According to r²SCAN+rVV10, EuPO3 (P-3m1, #164) has a calculated direct band gap of 1.11 eV.
At the HSE06 level, In2ZrI6 (P4/mnc, #128) shows a calculated direct band gap of 2.43 eV.
At the HSE06 level, Rb3OCl (R-3c, #167) shows a calculated direct band gap of 1.82 eV.
Experiment gives CaH2 (Pnma) a density of 1.9 g/cm³ (orthorhombic, calculated from unit cell). According to r²SCANh, cotunnite-type CaH2 (Pnma) has a calculated direct band gap of 4.91 eV, a ρ of 1.98 g/cm^3 and an energy above the convex hull of competing phases of -360 meV atom⁻¹.
According to HSE06, BaPbSiO3(SeO3) (P1, #1) has a calculated direct band gap of 4.74 eV.
At the HSEsol level, TlAl3Te5 (Cm, #8) shows a calculated direct band gap of 1.75 eV, a ρ of 5.01 g/cm^3 and an energy above the convex hull of competing phases of 29 meV atom⁻¹.
According to HSE06, LiFeF4 (I41md, #109) has a calculated direct band gap of 5.21 eV.
At the r²SCAN0 level, CsLiSO4 (F-43m) shows a calculated direct band gap of 8.20 eV and a ρ of 3.35 g/cm^3.
According to HSE06, ThCmO2(BO3) (Cm, #8) has a calculated direct band gap of 5.28 eV.
At the HSE06 level, Cs2HgTa2O7 (Imm2, #44) shows a calculated direct band gap of 2.88 eV.
According to HSE06, RbCdSb (P4/nmm) has a calculated direct band gap of 0.18 eV.
According to HSE06, CuHgSbSe3 (Cmc21) has a calculated direct band gap of 1.19 eV.